Calculations on BiSbAs2 (Pm) with r²SCAN+rVV10 yield a shear modulus of elasticity of 25.9 GPa, a Young's modulus of 65.1 GPa, a Poisson's ratio (μ) of 0.25, a mass density of 7.36 g cm⁻³, an incompressibility K of 38.5 GPa and a Ranganathan–Ostoja-Starzewski anisotropy index of 2.8.
With r²SCAN+rVV10, we obtain for AgCs2Cl7 (I4/mmm) a shear modulus of elasticity of 8.1 GPa, a Young's modulus of 21.3 GPa, a Poisson's ratio (μ) of 0.31, a mass density of 3.46 g cm⁻³, an incompressibility K of 18.8 GPa and a Ranganathan–Ostoja-Starzewski anisotropy index of 3.7.